amorphous Al0.5Er0.5O1.09N0.27 on GaN; r²SCAN with hybrid band edges (remark: a learned potential made the glass; 4f levels left out); valence band offset (barrier for holes) 0.572 eV
Pm-3m SrHg(100) on Pm-3m CsPbBr3(100); r²SCAN+rVV10 with HSE06 band edges (remark: this method failed a lab check: a barrier's change between two metals on one substrate); Schottky barrier Φp 1.15 eV
amorphous Al₂O₃–Ni₃Ru interface; r²SCAN with HSE06 band edges (remark: a learned potential made the glass; doubtful); Schottky barrier Φp 3.87 eV
amorphous HfO₂–LuMo interface; r²SCAN with HSE06 band edges (remark: a learned potential made the glass; doubtful); Schottky barrier Φp 4.46 eV
monolayer Bi2Se3 on Ta2Se; r²SCAN+rVV10 with HSE06 band edges (remark: this method failed a lab check: a barrier's change between two contacts, against spectra); Schottky barrier Φp 1.69 eV
amorphous Ca₂La₂O₅/4H-SiC; r²SCAN with hybrid band edges (remark: a learned potential made the glass); valence band offset (barrier for holes) 2.06 eV
amorphous SiO₂–AuNb interface; r²SCAN with HSE06 band edges (remark: a learned potential made the glass; doubtful); Schottky barrier Φp 4.89 eV
amorphous SiO₂–La₃Au interface; r²SCAN with HSE06 band edges (remark: a learned potential made the glass; doubtful); Schottky barrier Φp 6.08 eV
P63/mmc Re(10-10) on Fm-3m PbSe(100); r²SCAN+rVV10 with HSE06 band edges (remark: this method failed a lab check: a barrier's change between two metals on one substrate); Schottky barrier Φp 0.319 eV
Ga3Ta on amorphous SiO2; r²SCAN with HSE06 band edges (remark: a learned potential made the glass; doubtful); Schottky barrier Φp 4.91 eV
Cu3Hf on amorphous ZrO2; r²SCAN with HSE06 band edges (remark: a learned potential made the glass; doubtful); Schottky barrier Φp 4.04 eV
Nb₃B₄(001) contact to CsPbCl₃(110), fit 2; r²SCAN+rVV10 with HSE06 band edges (remark: this method failed a lab check: a barrier's change between two metals on one substrate); Schottky barrier Φp 0.359 eV
P-3m1 NiTe2(0001) on P4/nmm Bi2OS2(001); r²SCAN+rVV10 with HSE06 band edges (remark: this method failed a lab check: a barrier's change between two metals on one substrate); Schottky barrier Φp 0.899 eV
amorphous Al₀.₉La₀.₁O₁.₅/GaN; r²SCAN with hybrid band edges (remark: a learned potential made the glass); valence band offset (barrier for holes) 1.34 eV
amorphous SiO₂–AgPt interface; r²SCAN with HSE06 band edges (remark: a learned potential made the glass; doubtful); Schottky barrier Φp 5.16 eV
amorphous SiO₂–Ta₃Sr interface; r²SCAN with HSE06 band edges (remark: a learned potential made the glass; doubtful); Schottky barrier Φp 6.26 eV
amorphous DyTaO₄/4H-SiC; r²SCAN with hybrid band edges (remark: a learned potential made the glass; 4f levels left out); valence band offset (barrier for holes) 2.34 eV
amorphous B₀.₉Ba₀.₁O₁.₄₅/GaN; r²SCAN with hybrid band edges (remark: a learned potential made the glass); valence band offset (barrier for holes) 2.19 eV
amorphous SiO₂–NbZn interface; r²SCAN with HSE06 band edges (remark: a learned potential made the glass; doubtful); Schottky barrier Φp 5.25 eV
amorphous Si₀.₉P₀.₁O₂.₀₅/GaN; r²SCAN with hybrid band edges (remark: a learned potential made the glass); valence band offset (barrier for holes) 2.55 eV
amorphous SiO₂–Sb₃W interface; r²SCAN with HSE06 band edges (remark: a learned potential made the glass; doubtful); Schottky barrier Φp 4.76 eV
amorphous Hf₀.₅Si₀.₅O₁.₄₅N₀.₃₆/GaN; r²SCAN with hybrid band edges (remark: a learned potential made the glass); valence band offset (barrier for holes) -0.0130 eV
amorphous P2O5 on GaN; r²SCAN with hybrid band edges (remark: a learned potential made the glass); valence band offset (barrier for holes) 0.504 eV
amorphous SiO₂–W₃Pd interface; r²SCAN with HSE06 band edges (remark: a learned potential made the glass; doubtful); Schottky barrier Φp 4.98 eV